Computed values

With LAK on r2SCAN geometries, we obtain for an O atom (bonded to 2 Ga and 1 Zn; 2.60 Å from the defect) at an O vacancy holding one H (charge -1; as H on metal; the missing O was bonded to 1 In, 2 Ga and 1 Zn; nearest metals Ga at 1.8 Å, Ga at 2.1 Å, In at 2.3 Å, Zn at 2.4 Å and In at 3.7 Å) in am-InGaZnO$_4$ (remark: such values missed their lab check; a learned potential made the glass; metals trap two of the electrons, and in HSE06 such forms are almost never as stable as charge +1) a ¹⁷O quadrupole coupling constant (C_Q) of 5.31 MHz.